Formula  Symmetry  Case  Functional  Remark  Result
wurtzite GaN with Ca on 8.33% of the cation sites and Si on 8.33% of the cation sites  -  (0001) film at -2% biaxial strain, one quasi-random Ga40Ca4Si4N48 cell, single domain  r²SCAN+rVV10  this method missed its lab check  out-of-plane d33,f of a substrate-clamped film 1.25 pm/V
hydroxylated monoclinic ZrO2(-111), with 4.5 bridging OH per nm²  -  reaction Hf(NEtMe)4 → Hf(NEtMe)3* + NEtMe* (with further changes of bonds; Hf(NEtMe)4 = tetrakis(ethylmethylamido)hafnium), 1.33 nm² cell, gas at 10 Pa  transition-state theory on ωB97M-V//r²SCAN+rVV10  r2SCAN+rVV10 missed its lab check on sticking probabilities; a higher saddle may lie on the way; an upper limit; includes a rearrangement of the surface; no saddle was found; other bonds change too  log10(net TOF / s⁻¹) at 150 °C, without competing reactions 4.1; log10(net TOF / s⁻¹) at 250 °C, without competing reactions 4.1; log10(net TOF / s⁻¹) at 350 °C, without competing reactions 4.0; log10(net TOF / s⁻¹) at 450 °C, without competing reactions 4.0
amorphous InGaZnO4 of low density (5.53 g/cm³)  -  O atom (of a hydroxyl; neighbours Zn at 1.96 Å (which has 4 O), Zn at 2.10 Å (4 O), Zn at 2.20 Å (5 O); H at 0.966 Å; 0.97 Å from the defect) at interstitial H (charge -1; as a hydroxyl; nearest metals Zn at 2.5 Å, Zn at 2.5 Å, Zn at 2.7 Å, Zn at 3.2 Å and Zn at 3.6 Å)  LAK ΔSCF on r²SCAN geometries  a learned potential made the glass; it may ionize in a larger cell; metals trap two of the electrons, and in HSE06 such forms are almost never as stable as charge +1; includes a lasting rearrangement of the glass; without the cell's charged background, about 0.2 eV higher per unit of positive charge  core-electron binding energy shift ΔCEBE of O 1s from the O mean in the defect-free film 0.88 eV
cyclo[CH2CH2CH2CH2CH2CH2] adsorbed on Al-terminated γ-TiAl(110)  -  -  rev-vdW-DF2  -  ΔZPE_ads 0 eV; Bader net charge Q_ads -0.09 e; work-function difference between the surface with and without the adsorbate, one adsorbate per 1.37 nm² -0.10 eV; upper end of the adsorbate's harmonic vibrational spectrum 2955 cm-1
the aqueous cleavage of the Si-O bond of SiF3-OSi(OH)2F (a cluster model of SiO2) by H3PO4  -  3 further explicit waters, etchant at 1 mol/L, associative path  LC-ωPBE-D3(BJ)/SMD//B3LYP-D4  this method missed its lab check  free energy of the fourth transition state (Si–O bond breaking with hydrogen transfer) with respect to the isolated reactants at 25 °C 34.8 kJ mol⁻¹; relative Gibbs energy of the post-reaction complex (25 °C, separated reactants as zero) 22.9 kJ mol⁻¹
TiN  Fm-3m  free-standing 0.42 nm thick (100) film, 2 atomic layers  r2SCAN  -  relaxed interlayer distance between layers 1 and 2 from the top 2.062 Å
a-SiO2 with OH:Si = 1:6 (Si36O75H6 cell)  -  reaction Si-O + H2O → Si-OH + H-O of one molecule with one Si-O bond, before reaction, molecule adjacent to a single bond of length 1.64 Å selected for low TS energy, target Si bound to 4 O, departing O bound to 2 Si with a bond angle of 120°  r²SCAN+rVV10  the glass is a bond-switching model  net Bader charge of the silicon atom under attack 3.26 e; q_Bader(leaving O) -1.63 e; net atomic charge of the molecule's O from Bader analysis -1.27 e; partial charge (Bader) on the transferred H 0.63 e
N replacing O in the TiN(001) / a-ZrO2 / TiN(001) stack with 5.2 O atoms per nm² in excess  -  2.0 Å from the outermost electrode layer at interface 1, site with 1 Ti + 2 Zr nearest neighbours, areal density 8.6×10¹³ cm⁻²  HSE06  one site in one model  defect-induced gain in Bader electrons of the electrode -0.22; charge state of the N atom by Bader charge partitioning -1.49 e
fcc Cu Σ13(510)/[001] STGB  -  -  r2SCAN  this method missed its lab check  EGB 0.942 J/m²; ΔV/A 0.22 Å
Al-terminated C2/m CuAl(001) with a flat, clean surface  -  cut with its top layer 0.22 Å above the next (Al) layer, termination variant 1, 146 Å² surface cell, cell with β = 125°  r2SCAN  the bare face reconstructs in this cell  top interlayer relaxation Δd12 (negative = contraction) -98.5 %
(113) twin grain boundary in MnP-structure NiSi  -  -  r2SCAN  -  r_void,max (void center to nearest nucleus) 2.14 Å
the reaction CN* → C* + N* on Al-terminated Al3Ta(110)  -  -  optB88-vdW//rev-vdW-DF2  not checked against measurements  ΔE of reaction with adsorbates at infinite separation 0.18 eV
lanthanum-doped HfO2/SiO2 on (001) silicon  -  Si dangling bond (backed by three Si) (charge +1; 1.0 Å into the Si from the Si/SiO2 interface at the channel's upper face; nearest its centre are Si at 0.0 Å, Si at 2.3 Å and Si at 2.3 Å) in a stack  PBEsol on HSE06 geometries  atoms' shifts narrowly missed their lab check; one small model of the interface  defect-induced initial-state ΔEB(Si 2p) for one atom at a distance of 0.0 Å from the defect center 1.16 eV; average initial-state Si 2p BE shift due to the defect for 2 atoms 2.3 Å from its center 0.42 eV; defect-induced initial-state ΔEB(Si 2p) for one atom at a distance of 2.4 Å from the defect center 0.26 eV; defect-induced initial-state ΔEB(Si 2p) for one atom at a distance of 3.0 Å from the defect center 0.42 eV; defect-induced initial-state ΔEB(Si 2p) for one atom at a distance of 3.2 Å from the defect center 0.26 eV; defect-induced initial-state ΔEB(O 1s) for one atom at a distance of 3.3 Å from the defect center 0.20 eV
amorphous indium gallium zinc oxide with an atomic ratio of In:Ga:Zn = 2:1:1  -  Zn atom (neighbours O at 1.88, 1.95, 1.97 and 2.00 Å; nearest metal In at 3.03 Å), melt-quench model no. 4, without defects  LAK ΔSCF on r²SCAN geometries  not checked against measurements; a learned potential made the glass  core-electron binding energy shift ΔCEBE of Zn 2p from the Zn mean in the defect-free film -0.50 eV
O interstitial in amorphous In-Ga-Zn-O (In:Ga:Zn = 2:3:1)  -  site relaxing to a peroxide at q = 0, d(O–In) = 2.11, 2.17 Å on the first O and 2.12, 2.12 Å on the second, EF = E_CBM, μ_O = ½E(O2)  HSE06 (relaxed in HSE06)  a learned potential made the glass; not checked against measurements, and a related check on crystals missed; one site in one model; a lower form of another sort isn't counted  defect formation energy, q = -1 0.27 eV
3C-SiC  No. 216  N atom occupying a C lattice site paired with a B atom occupying a Si lattice site (NC–BSi), energetically preferred configuration in each charge state  r2SCAN  not checked against measurements  relaxation volume in charge state 0 -7.0 Å³; formation energy sensitivity to equibiaxial tensile strain in the (001) plane for the defect with charge 0, ∂E_form/∂ε 135 meV/%; rate of change of the formation energy with uniaxial-stress tensile strain along [110], q = 0, lowest value over orientations 24 meV/%; strain derivative of the defect formation energy for uniaxial stress along [110] (tensile strain positive), charge state 0, maximum over defect orientations 119 meV/%
Zr-substitutional Se in freestanding ML 1T-ZrSe2  -  -  rev-vdW-DF2  -  thermodynamically stable charge state with the Fermi level at mid-gap 0.00 e
the gas-phase dissociative ionization e⁻ + WO2Cl2 → WOCl2⁺ + O + 2 e⁻  -  -  ωB97M-V//ωB97X-D3(BJ)  not checked against measurements  0 K thermochemical threshold energy 15.64 eV
α-Ga2O3  No. 167  interstitial Li (Li_i), charge state +1  HSE06  -  on-site spring constant k_min of lithium in the most compliant direction 3.5 eV/Å²; Li self-force constant in the principal direction of intermediate stiffness 3.5 eV/Å²; on-site spring constant k_max of lithium in the direction of greatest stiffness 13.5 eV/Å²
Mo adatom on Al/Mo-terminated A15 Mo3Al(100)  -  bulk-terminated, minimum-surface-energy termination  PBEsol  the same calculation in r2SCAN missed its lab check on pure metals' adatoms; a lower path may exist; this ideal face wouldn't be stable in equilibrium  E_mig along the faster of two orthogonal surface directions 2.18 eV; activation energy of diffusion, formation plus migration (along the faster of two perpendicular surface axes, stoichiometric crystal at 300 °C) 2.91 eV; hopping barrier in the slower of two perpendicular in-plane directions 2.35 eV; activation energy of diffusion, formation plus migration (along the slower of two perpendicular surface axes, stoichiometric crystal at 300 °C) 3.08 eV
bare W(110) versus amorphous SiO2 with 4.1 OH per nm²  -  initial uptake of bis(diethylamino)silane after the inhibitor aniline (100 Pa; a full layer wherever it stays), precursor at 10 Pa  transition-state theory on rev-vdW-DF2//r²SCAN+rVV10 (no better than guessing on published processes)  this method missed its lab check on sticking probabilities; first steps on ideal surfaces, not a film's selectivity; one patch of a glass that a learned potential made; the reference surface relaxed to a lower form; the slab has a lower form; this approach missed its lab check on selectivity; uptake on W(110) may be too high  log10(R_W(110)/R_SiO2) for uptake at 150 °C 0.4; log10(R_W(110)/R_SiO2) for uptake at 250 °C 1.7; log10(R_W(110)/R_SiO2) for uptake at 350 °C 2.7
TiN(100) (bare) versus OH-terminated a-SiO2 at 4.1 per nm²  -  initial uptake of tricarbonyl(cycloheptatriene)molybdenum after the inhibitor butylphosphonic acid (100 Pa; a layer with a one-molecule gap in each cell wherever it stays), gas-phase precursor at a pressure of 10 Pa  transition-state theory on optB88-vdW//r²SCAN+rVV10 (no better than guessing on published processes)  r2SCAN+rVV10 missed its lab check on sticking probabilities; first steps on ideal surfaces, not a film's selectivity; one patch of a glass that a learned potential made; the slab has a lower form; this approach missed its lab check on selectivity; uptake on SiO2 may be too high; uptake on TiN(100) is rough  log10(rate on TiN(100) / rate on SiO2) at 150 °C -31.2; log10(rate on TiN(100) / rate on SiO2) at 250 °C -25.7; log10(rate on TiN(100) / rate on SiO2) at 350 °C -22.0
In-Zn-O in the amorphous phase (In:Zn at. ratio 1:3)  -  O atom (bonded to 1 In and 3 Zn at 1.97 to 2.22 Å), melt-quench model no. 4, without defects  LAK on r²SCAN geometries  such values missed their lab check; a learned potential made the glass  nuclear quadrupole coupling constant C_Q of ¹⁷O -2.31 MHz
bare rutile TiO2(110)  -  reaction Hf(NMe2)4 → Hf(NMe2)3* + NMe2* (dissociative adsorption), 1.15 nm² cell  HSE06-D3(BJ)//r²SCAN+rVV10  not checked against measurements; sensitive to the slab's thickness  reaction energy relative to the separated reactants -3.40 eV; energy of the product at the best site found, relative to the separated reactants -4.48 eV